Calculations on the etch step (*O)SiF3 + HF(g) + HF(g) → *OH + HF(g) + SiF4(g) (HF breaking the last Si-O back bond, with a second HF as the proton's relay; once the site has reacted with 2 HF) on α-quartz SiO<sub>2</sub>(10-10) with a vicinal silanol density of 7.6 nm⁻² (1.31 nm² cell) with r2SCAN+rVV10 yield a zero-point correction to the co-adsorption energy of both molecules before reaction of 0.17 eV and a zero-point correction to the reaction energy (from the separated reactants to the separated products) of 0.08 eV.
Calculations on the etch step (*N)(*O)2Si(NH2) + HF(g) + NH3(g) → (*N)(*O)SiF(NH2) + *OH + NH3(g) (HF breaking the Si-O back bond, with NH3 as the proton's relay) on amorphous Si2N2O with 1.7 NH2, 3.4 OH and 3.4 NH per nm² (at the Si that starts bonded to O at 1.63, O at 1.64, N at 1.71 and N at 1.72 Å, whose 1.63 Å bond breaks, 1.18 nm² cell) with r2SCAN+rVV10 (remark: a proton is already shared or passed in the adsorbed state; one patch of a glass that a learned potential made; one site of one small amorphous model; other bonds change too; the surface is metastable, as it has a lower form) yield a zero-point correction to the co-adsorption energy of both molecules before reaction of 0.23 eV.
Calculations on the etch step (*Ge)2(*GeI)GeI + H2O(g) + H2O(g) → (*Ge)2(*GeI)Ge(OH) + HI(g) + H2O(g) (H2O replacing I, with a second H2O as the proton's relay) on (2×1) Ge(100) with I on every dimer atom, one each (1.28 nm² cell) with r2SCAN+rVV10 yield a zero-point correction to the co-adsorption energy of both molecules before reaction of 0.14 eV and a zero-point correction to the reaction energy (from the separated reactants to the separated products) of -0.09 eV.